First-principles data

compound & symmetry & functional & result \\
\hline
Be2SiS2Cl4 & Ibam, #72 & HSE06 & calculated minimum direct band gap 4.99 eV \\
Ba2Sr2ZnSc2HfO8Te2 & I-4m2, #119 & HSE06 & calculated minimum direct band gap 3.07 eV; calculated band gap in the presence of spin-orbit coupling 2.80 eV \\
GeSiO4 & C222_1, #20 & HSE06 & calculated minimum direct band gap 6.43 eV \\
Pb2O3 & P2_1/c, #14 & HSE06 & calculated minimum direct band gap 2.17 eV \\